Crystal & Symmetry & System & Theory & Remark & Result \\
\hline
rutile TiO2 & P42/mnm & Os on Ti's site, net spin 2 μB at charge 0 and 1 μB at charge -1 & DFT-HSE06 & depends on the cell's size; such values missed their lab check & energy released on relaxing charge state 0 from the equilibrium geometry of charge state -1 to its own 0.68 eV; HR factor, q = 0, starting at the q = -1 geometry 20; effective phonon energy at charge 0, 0/-1 configuration coordinate 24 meV; energy released on relaxing charge state -1 from the equilibrium geometry of charge state 0 to its own 0.61 eV; HR factor, q = -1, starting at the q = 0 geometry 18; effective phonon energy at charge -1, 0/-1 configuration coordinate 23 meV \\
ferroelectric orthorhombic hafnium dioxide & - & oxygen self-interstitial ($\mathrm{O_{i}}$), net spin 0 μB at charge +2 and 1 μB at charge +1, in a metastable form at charge +2 & DFT-r2SCAN & one charge is never the lowest (negative U); one charge would lose its carrier to a band; such values missed their lab check & energy released on relaxing charge state +1 from the equilibrium geometry of charge state +2 to its own 3.57 eV \\
2H-molybdenum(IV) sulfide & - & nitrogen replacing sulfur ($\mathrm{N_{S}}$), net spin 1 μB at charge 0 and 0 μB at charge -1 & DFT-HSE06 & such values missed their lab check & energy released on relaxing charge state 0 from the equilibrium geometry of charge state -1 to its own 0.03 eV; HR factor, q = 0, starting at the q = -1 geometry 0.94; effective phonon energy at charge 0, 0/-1 configuration coordinate 29 meV; energy released on relaxing charge state -1 from the equilibrium geometry of charge state 0 to its own 0.03 eV; HR factor, q = -1, starting at the q = 0 geometry 1.0; effective phonon energy at charge -1, 0/-1 configuration coordinate 31 meV \\
rutile germanium oxide & P4$_2$/mnm, no. 136 & zinc replacing germanium ($\mathrm{Zn_{Ge}}$), net spin 3 μB at charge +1 and 2 μB at charge 0 & DFT-HSE06 & from an extrapolated curve; such values missed their lab check & energy released on relaxing charge state +1 from the equilibrium geometry of charge state 0 to its own 0.64 eV; HR factor, q = +1, starting at the q = 0 geometry 10 \\
hexagonal boron nitride & - & boron antisite on the nitrogen site ($\mathrm{B_{N}}$), net spin 0 μB at charge 0 and 1 μB at charge -1 & HISS & such values missed their lab check & energy released on relaxing charge state 0 from the equilibrium geometry of charge state -1 to its own 0.42 eV; HR factor, q = 0, starting at the q = -1 geometry 8.0; effective phonon energy at charge 0, 0/-1 configuration coordinate 41 meV; energy released on relaxing charge state -1 from the equilibrium geometry of charge state 0 to its own 0.38 eV; HR factor, q = -1, starting at the q = 0 geometry 7.5; effective phonon energy at charge -1, 0/-1 configuration coordinate 38 meV \\
InGaZnO$_4$ (indium gallium zinc oxide) & P2/m, no. 10 & lithium–aluminum defect pair ($\mathrm{Li_{Zn}}$–$\mathrm{Al_{Ga}}$), with its cations ordered, net spin 1 μB at charge 0 and 0 μB at charge -1 & DFT-r2SCAN & the pair isn't bound at some charges; depends on the cell's size; from an extrapolated curve; such values missed their lab check & energy released on relaxing charge state 0 from the equilibrium geometry of charge state -1 to its own 0.28 eV; HR factor, q = 0, starting at the q = -1 geometry 4.7 \\
zincblende gallium(III) phosphide & - & antimony replacing gallium ($\mathrm{Sb_{Ga}}$), net spin 0 μB at charge +2 and 1 μB at charge +1 & DFT-r2SCAN & such values missed their lab check & energy released on relaxing charge state +2 from the equilibrium geometry of charge state +1 to its own 0.25 eV; HR factor, q = +2, starting at the q = +1 geometry 8.9; effective phonon energy at charge +2, +2/+1 configuration coordinate 27 meV; energy released on relaxing charge state +1 from the equilibrium geometry of charge state +2 to its own 0.25 eV; HR factor, q = +1, starting at the q = +2 geometry 9.1; effective phonon energy at charge +1, +2/+1 configuration coordinate 26 meV \\
diamond cubic Si & Fd-3m & Ge on Si's site next to interstitial F, net spin 1 μB at charge 0 and 0 μB at charge -1, in a metastable form at charge 0 & DFT-HSE06 & one charge is never the lowest (negative U); the pair isn't bound at some charges; from an extrapolated curve; such values missed their lab check & energy released on relaxing charge state 0 from the equilibrium geometry of charge state -1 to its own 0.18 eV; HR factor, q = 0, starting at the q = -1 geometry 6.6 \\